Computed values

We ran rev-vdW-DF2 on r2SCAN+rVV10 geometries on the reaction Si-C + H2O → Si-OH + H-C of one molecule with one Si-C bond in amorphous Si36N22C28H54 (SiCN:H, [H] = 39 at.%) (at the bond with the most stable TS found) (remark: barely checked against measurements; the glass is a bond-switching model; probably about 0.2 eV too low, to judge by coupled cluster on molecules) and found that its Ea (from the molecule's lowest state next to the bond) is 1.02 eV.
We ran DD-PBE0 on HSE06 geometries on the Va_Ga-H_i complex in IGZO [P2/m] (Ga and Zn ordered in rows, charge -1, spin 1/2, about C1 symmetry, nucleus: Ga with 5 O at 1.86 to 2.18 Å, 1.89 Å from the atom with the most spin) (remark: this charge is never the stable one) and found that its ⁶⁹Ga quadrupole coupling constant is -11.7 MHz and its site spin magnetisation (Voronoi-cell integration) is -0.010 electrons.